Simulation summary

Q: What does r²SCAN give for Ga4PAsSb2 in R3m, no. 160 (at p = 1.5 GPa)?
A: The lattice parameter along the a axis is 4.106 Å, the c-axis length is 40.35 Å, the mass per unit volume is 5.314 g/cm³, the mean nearest-neighbour distance is 2.455 Å, the shortest Sb–neighbor distance in the first coordination shell is 2.563 Å and the distance from antimony to the furthest atom in its first coordination sphere is 2.633 Å.